| Compound | System | Method | Remark | Result |
|---|---|---|---|---|
| wurtzite AlN with Mg on 16.7% of the cation sites and Hf on 16.7% of the cation sites | (0001) film at +1% biaxial strain, one quasi-random Al32Mg8Hf8N48 cell | DFT-PBEsol | the same calculation in HSE06 missed its lab check | computed E_g (counting any defect levels) 2.2 eV |
| non-crystalline In-Ga oxide of metal composition In:Ga = 1:1 | O atom (neighbours Ga at 1.86 Å (which has 5 O), Ga at 1.86 Å (4 O), In at 2.26 Å (6 O), In at 2.53 Å (7 O)), defect-free, quenched sample 4, 1 eV broadening, energy scale calibrated to ZnO's measured peak | r²SCAN with half a core hole | not checked against measurements; a learned potential made the glass | absolute height of the 1st of 4 peaks in the oxygen K-edge absorption spectrum 1.03 Mb; O K-edge absorption cross section at the 2nd of 4 peaks 1.04 Mb; oxygen K-edge X-ray absorption cross section at peak 3 of 4 0.79 Mb; maximum cross-section of the 4th of 4 peaks in the O K-edge absorption spectrum 0.43 Mb |
| Hf₀.₅Zr₀.₅O₂:La,Ge (P21/c monoclinic), La on 12.5% and Ge on 6.25% of cation sites, compensating vacancies on 3.12% of O sites | stress-free, one quasi-random Hf13Zr13La4Ge2O62 cell | DFT-HSE06 | not checked against measurements | computed E_g (counting any defect levels) 5.0 eV |
| parallel-aligned 2L GaSe under interlayer sliding from AbbA-BccB to AbbA-CaaC stacking | sites lettered from the bottom, anions in capitals | r²SCAN+rVV10 | not checked against measurements | line energy of a shear domain wall in the Frenkel-Kontorova model 0.683 eV/nm; tensile domain-wall energy per unit length in the FK model 1.110 eV/nm; tensile domain wall thickness in the FK model 7.39 nm |